## LaPtSb (space group F-43m)
r²SCAN results
mass density: 9.46 g cm⁻³
energy relative to competing phases: 43 meV/atom
E_coh per atom: 5.35 eV per atom

## Cr₅Ir₂Si (chromium iridium silicide) (space group Pmm2, orthorhombic)
GGA-PBE results
mass density: 11.14 g cm⁻³
E_coh per atom: 5.14 eV per atom
density of states at the Fermi level: 1.04 per eV per atom

## WGeP (space group C2/m)
r²SCAN results
mass density: 10.13 g cm⁻³
energy relative to competing phases: 124 meV/atom
E_coh per atom: 5.24 eV per atom
density of states at the Fermi level: 0.10 per eV per atom

## NaY₃Zr₂C₄ (sodium yttrium zirconium carbide) (space group R3̄m, rhombohedral)
r²SCAN results
mass density: 4.55 g cm⁻³
energy relative to competing phases: 85 meV/atom
E_coh per atom: 6.06 eV per atom
density of states at the Fermi level: 0.31 per eV per atom